4H-SiC (space group P63mc), Ti on Si's site next to a vacancy of Si, 4H polytype, charge -2, spin 1, on the hexagonal site of Si and the quasi-cubic site of Si, about Cs symmetry, nucleus: C with 3 Si at 1.83 Å, with the most spin, mean of 2 alike
functional: HSE
isotropic ¹³C hyperfine coupling a: 62.9 MHz
axial ¹³C hyperfine coupling b (A∥ = a + 2b): 23.4 MHz
net spin on the atom (in its Voronoi cell): 0.537 electrons
net s spin on the atom (in its PAW sphere): 0.026 electrons
net p spin on the atom (in its PAW sphere): 0.270 electrons